DFT results

When bis(ethylcyclopentadienyl)ruthenium adsorbed on a full inhibitor layer of 3-hexyne (bound by hexyne + H* → C6H11*; 3.1 per nm²) on TiN(111), with a full layer of O in the places of the next N, and H on one O in three (1.62 nm² cell) is calculated with optB88-vdW//r2SCAN+rVV10 (remark: not checked against measurements), the energy change on adsorption of the intact molecule (negative if bound) is -0.82 eV.
We ran rev-vdW-DF2//r2SCAN+rVV10 on H2 adsorbed on amorphous HfO2 with 6.7 OH per nm² after the reaction O-H* + CoCp2 → O-Co(C5H5)* + CpH (1.19 nm² cell) (remark: not checked against measurements; one patch of a glass that a learned potential made; the precursor's own reaction is doubtful; the reference surface relaxed to a lower form) and found that its energy change on adsorption of the intact molecule (negative if bound) is -0.07 eV.
When HfCl4 adsorbed on a full inhibitor layer of (tert-butyl)(dimethylamino)dimethylsilane (bound by SiMe2(tBu)(NMe2) + H* → SiC6H15* + C2H7N; 2.1 per nm²), less one molecule per cell, on a-SiO2 with an OH site density of 4.1 sites/nm² (1.45 nm² cell) is calculated with ωB97M-V//r2SCAN+rVV10 (remark: not checked against measurements; one patch of a glass that a learned potential made; the slab has a lower form), the energy change on adsorption of the intact molecule (negative if bound) is -1.32 eV.